aqueous conversion of [Ca(C2H5O7P2)(H2O)6]⁻ (pentagonal bipyramidal, singlet, ligand bound by 1 phosphoryl O, protonated at alcohol O and phosphoryl O) to [Ca(C2H5O7P2)(H2O)4]⁻ (octahedral, singlet, ligand bound by 2 phosphoryl O, protonated at alcohol O and phosphoryl O), balanced by liquid water; ligand, in any protonation state: 1-hydroxyethane-1,1-diphosphonate | ωB97M-V/SMD//B3LYP-D4 with 12 explicit outer waters and a learned potential's vibrations (remark: not checked against measurements; unsure by about 10 kJ/mol) | standard ΔG at 25 °C 5.0 kJ/mol
aqueous conversion of [Te(C2HO4)(OH)3] (seesaw, singlet, ligand bound by 1 carboxyl O, protonated at carboxyl O) to [Te(C2O4)(OH)2(H2O)] (square pyramidal, singlet, ligand bound by 2 carboxyl O), balanced by liquid water; ligand, in any protonation state: oxalate | PBE0-D3(BJ)/SMD//B3LYP-D4 with no outer waters (remark: not checked against measurements) | standard ΔG at 25 °C 8.2 kJ/mol
the aqueous conversion of [Hg(C2HO4)(H2O)5]⁺ (octahedral, singlet, ligand bound by 1 carboxyl O, protonated at carboxyl O) to [Hg(C2HO4)(H2O)4]⁺ (trigonal bipyramidal, singlet, ligand bound by 1 carboxyl O, protonated at carboxyl O), balanced by liquid water; ligand, in any protonation state: oxalate | LC-ωPBE-D3(BJ)/SMD//B3LYP-D4 with no outer waters (remark: not checked against measurements) | standard ΔG at 25 °C 6.9 kJ/mol
aqueous conversion of [Mg(C3H2O4)(OH)(H2O)3]⁻ (octahedral, singlet, ligand bound by 2 carboxyl O) to [Mg(C3H2O4)(OH)(H2O)2]⁻ (trigonal bipyramidal, singlet, ligand bound by 2 carboxyl O), balanced by liquid water; ligand, in any protonation state: malonate | LC-ωPBE-D3(BJ)/SMD//B3LYP-D4 with no outer waters (remark: not checked against measurements) | standard ΔG at 25 °C -8.0 kJ/mol